Computed values

orthorhombic KC$_2$PO$_4$N$_4$H$_6$ [Fdd2, No. 43] by DD-RSH-CAM → calculated bandgap 9.49 eV
PbMgAl2Mo3O11 [P63mc] by HSE → calculated bandgap 2.30 eV
hexagonal Mg$_2$W$_3$N$_5$ [P$\bar{6}$m2, No. 187] by r²SCAN → calculated bandgap 0.00 eV
tetragonal KInGe$_4$Se$_6$S$_4$ [I$\bar{4}$, No. 82] by r2SCAN+rVV10 → calculated bandgap 2.15 eV